First-principles data

When the etch step (*O)3SiF + HF(g) + iPrOH(g) → (*O)2SiF2 + *OH + CH3(CH(CH3)(OH))(g) (HF breaking the Si-O back bond, with iPrOH as the proton's relay) on hydroxylated α-cristobalite SiO2(101) (4.9 OH/nm², single silanols) (1.63 nm² supercell) is calculated with HSE06-D3(BJ)//r2SCAN+rVV10 with a ωB97M-V cluster correction (remark: not checked against measurements), the energy change on co-adsorbing the two unreacted molecules (negative means bound) is -1.37 eV, the overall reaction energy (isolated reactants to isolated products) is 0.15 eV and the reaction energy ΔEr (free reactants to adsorbed products, desorption excluded) is -0.59 eV.